Computed values

[LDA] ZrCo4Cu (F-43m), spin arrangement: tetrahedral: total magnetic moment per atom = 0.00 μB/atom
[rev-vdW-DF2] WVS4 (R3m): total magnetic moment per atom = 0.12 μB/atom
[r2SCAN+rVV10] NbCr2Se5S (Cm), uniaxial ε_[010] = +1%, ε⊥ = 0: total magnetic moment per atom = 0.58 μB/atom
[HSE12s] W2VSnS8 (Imm2): total magnetic moment per atom = 0.12 μB/atom
[r2SCAN+rVV10] Ta2ReS4Se2 (P3m1) (remark: doubtful: the run may have ended in a false, metastable or unconverged electronic or spin state): total magnetic moment per atom = 0.02 μB/atom
[HSE12s] MnTiF6 (P-1), -3% biaxial strain in the (010) plane, other dimensions held: total magnetic moment per atom = 0.00 μB/atom
[PBEsol] LiY2RuO6 (C2/m), at p = 5 GPa: total magnetic moment per atom = 0.30 μB/atom
[PBEsol] Fe3PtNi4 (Pmmm), uniaxial ε_[100] = +1%, ε⊥ = 0: total magnetic moment per atom = 1.37 μB/atom
[PBEsol+D3(BJ)] C8H20AsLiO4 (C2/c), at 9 GPa: total magnetic moment per atom = 0.06 μB/atom
[SCAN] NbIrCoAl (P42/mmc): total magnetic moment per atom = 0.49 μB/atom
[PBEsol] K3MoTe4 (I-43m): total magnetic moment per atom = 0.11 μB/atom
[TPSS] TiVO4 (I-4m2): total magnetic moment per atom = 0.17 μB/atom